Calculated properties

| Crystal | Symmetry | Theory | Remark | Magnetic moment [μB per atom] |
|---|---|---|---|---|
| Li₂Sc₂CO₂ | R3̄m | PBEsol | - | 0.0 |
| RaCu | P63/mmc | r²SCAN | - | 0.0 |
| GaGe2Si4As | C2/m | r²SCAN | - | 0.0 |
| ZnIn2TeS3 | P2/m | r²SCAN+rVV10 | - | 0.0 |
| MgPtGe | F4̄3m | r²SCAN | - | 0.0 |
| Cs₄B₆Sb₁₁ | C2/m | HSE06 | - | 0.0 |
| LiSmBi₂ | P4/nmm | r²SCAN | 4f moments left out | 0.0 |
| Ba4SrFeOs2O12 | P4 | r²SCAN+U | - | 0.2 |
| HfReSi | P6̄2m | r²SCAN | - | 0.0 |
| Hg₃Ge₁₈O₆N₂₀ | P6̄ | r²SCAN | - | 0.0 |
| nitrogen trifluoride | Pa3̄ | rev-vdW-DF2 | - | 0.0 |
| Ca3YO4 | P-31m | r²SCAN | - | 0.0 |
| Cs3AgZnGaSb3 | P-6 | r²SCAN+rVV10 | - | 0.0 |
| CoRhSe3 | R-3 | r²SCAN+rVV10 | - | 0.0 |
| Hf₈Tl₃PbC₄ | R3̄m | r²SCAN | - | 0.0 |
| Nb₂V₂C₃ | C2/m | r²SCAN | - | 0.0 |
| aluminum oxyfluoride | P6̄m2 | r²SCAN | - | 0.0 |
| Ti₈C₆N | Fm3̄m | r²SCAN | - | 0.0 |
| HgIn₂Te₄ | P4̄2c | r²SCAN+rVV10 | - | 0.0 |
| K₃MgBiCN₂ | P3m1 | r²SCAN+rVV10 | - | 0.0 |
| Y₆N₅ | C2/m | r²SCAN | - | 0.0 |
| ZnGa₃Al₃ | R3 | r²SCAN | - | 0.0 |
| RuRh₃In₄ | Cmmm | r²SCAN+rVV10 | - | 0.0 |
| Ta₅W₄Sb₃ | P4₂/mmc | r²SCAN+rVV10 | - | 0.0 |
| Ba₂Ta₅Nb₉WO₃₂ | P1 | r²SCAN | the magnetic order is undecided | 0.0 |
| ScPt₃Ga₆ | P6₃/mcm | r²SCAN | - | 0.0 |
| ordered GeTe₀.₅Se₀.₅ | R3m | r²SCAN+rVV10 | - | 0.0 |
| Ta₂O₃Cl₃ | Ibam | HSEsol | - | 0.0 |
| Zn₅Ga₅SbAs₄S₅ | Pmm2 | r²SCAN | - | 0.0 |
| Ta₂AgB₃ | P3̄m1 | r²SCAN+rVV10 | - | 0.0 |
| Zn₇Al₂(Br₂)₂(OH)₁₄Cl₂F₄ | P1̄ | r²SCAN+rVV10 | - | 0.0 |
| SrCu₈Au₄Zn | I4/mcm | r²SCAN | - | 0.0 |